crystal  symmetry  method  density of electronic states at ε_F [per eV per atom]
NbCoNi  Cmcm  r²SCAN  0.49